crystal & space group & case & theory & result \\
\hline
Mg$_{2}$YAs$_{2}$ & P$\bar{3}$m1 & - & M06-SX & theoretical energy gap 0.0 eV \\
Ga$_{2}$GeTe & I$\bar{4}$2d & biaxially strained by +2% in the (001) plane & PET-OMat-S (machine-learned potential) & strain energy per atom 4.632 meV per atom; ⟨σ$_{∥}$⟩ (tension positive) 1.304 GPa \\
CdGeP$_{2}$ & I$\bar{4}$2d & in the CdGeAs$_{2}$ lattice & r2SCAN & mean distance to the closest neighbouring atom 2.486 angstrom; avg. NN distance at the P site (4 neighbors) 2.549 angstrom \\
Al$_{2}$PAs & C2/m & - & r2SCAN & hole effective mass m$_{h}$* harmonically averaged over directions 0.219 mₑ \\